Task: estimate the r2SCAN+rVV10//rev-vdW-DF2 result for the reaction Ru(EtCp)(dmpd)* → Ru(cyclo[C(CHCH3)CHCHCHCH])(dmpd)* + H* on Ru(0001) precovered with 3.8 NH per nm² (1.59 nm² cell, dmpd: 2,4-dimethylpentadienyl) (remark: the same calculation in rev-vdW-DF2 missed its lab check on clean surfaces' barriers; any barrier to entering the layer is left out).
Answer: apparent activation energy relative to the gas-phase reactant -0.65 eV

Task: estimate the RPBE//rev-vdW-DF2 result for the reaction MoCp(CO)2(NO)* → Mo(CO)2(NO)* + (Cp)* on Mo(321) precovered with 1.8 (Cp) per nm² (1.67 nm² cell) (remark: the barrier may be far too high, as the path may not begin at the reactant's lowest pose).
Answer: apparent activation energy relative to the gas-phase reactant -0.04 eV

Task: estimate the RPBE//rev-vdW-DF2 result for surface decomposition of SiBr$_{2}$Cl$_{2}$* to SiBr$_{2}$Cl* + Cl* on the Si termination of TiSi$_{2}$(111) in the C54 phase.
Answer: apparent activation energy relative to the gas-phase reactant 1.06 eV

Q: What does rev-vdW-DF2 give for the reaction CoCp2* → Co(Cp)* + (Cp)* on Al/Co-terminated CoAl(110) (remark: this method missed its lab check; the saddle has no imaginary mode on a rigid slab; DFT didn't follow the whole path)?
A: The apparent activation energy relative to the gas-phase reactant is -0.47 eV.

Task: estimate the RPBE//rev-vdW-DF2 result for HI(a) → H(a) + I(a) on the (111) face of rhodium precovered with iodine at 6.0 atoms/nm² (1.01 nm² cell) (remark: any barrier to entering the layer is left out; the saddle is mainly another motion than the bond's breaking).
Answer: apparent activation energy relative to the gas-phase reactant 0.59 eV

Task: estimate the optB88-vdW//rev-vdW-DF2 result for HCl* dissociation into Cl* and H* on CO-covered Ir(111) (CO coverage 5.8 nm⁻²) (1.03 nm² cell) (remark: the same calculation in rev-vdW-DF2 missed its lab check on clean surfaces' barriers; any barrier to entering the layer is left out).
Answer: apparent activation energy relative to the gas-phase reactant -0.23 eV

Task: estimate the optB88-vdW//rev-vdW-DF2 result for SiClI$_{3}$(ads) → SiClI$_{2}$(ads) + I(ads) on Si-terminated tetragonal MoSi$_{2}$(112) (remark: the same calculation in rev-vdW-DF2 missed its lab check; the saddle is mainly another motion than the bond's breaking; further bonds break past the saddle).
Answer: apparent activation energy relative to the gas-phase reactant -1.96 eV

Q: What does rev-vdW-DF2 give for the reaction Cu(acac)2* → Cu(CH3C(O)CHC(CH2)O)(acac)* + H* on Al-terminated θ-CuAl2(001) precovered with 5.5 CH3 per nm² (1.83 nm² cell, acac: acetylacetonate) (remark: this method missed its lab check on clean surfaces' barriers; the surface itself rearranges; the layer rearranges into a higher form than its reference, and a lower one may exist)?
A: The apparent activation energy relative to the gas-phase reactant is -2.43 eV and the change in transition-state energy from the clean surface, with both energies relative to the gas is 1.07 eV.